hydrogenated amorphous SiCN with 39 atomic percent hydrogen (simulated as Si36N22C28H54), reaction Si-H + HBr → Si-Br + H2 of one molecule with one Si-H bond, at one 1.5 Å bond picked for a low transition state, with the attacked Si bonded to 1 H, 2 N and 1 C, and the leaving H to 1 Si, at the transition state by r2SCAN+rVV10 (remark: the glass is a bond-switching model) => QTAIM charge of the attacked Si center 2.86 e, AIM charge on the departing hydrogen atom -0.16 e, net Bader charge on the reacting molecule's Br -0.76 e, net Bader charge on the transferring H 0.11 e
organosilicate glass (SiCOH) with two methyl groups to three Si (modelled as Si27C18O45H54), reaction Si-CH3 + H2S → Si-SH + CH4 of one molecule with one Si-CH3 bond, at one 1.84 Å bond picked for a low transition state, with the attacked Si bonded to 3 O and 1 C, and the leaving C to 3 H and 1 Si at angles of 109°, 112° and 112° to the bond, with the molecule beside it, before it reacts by r2SCAN+rVV10 (remark: the glass is a bond-switching model) => QTAIM charge of the attacked Si center 3.16 e, AIM charge on the departing carbon atom -0.77 e, net Bader charge on the reacting molecule's S 0.11 e, net Bader charge on the transferring H -0.04 e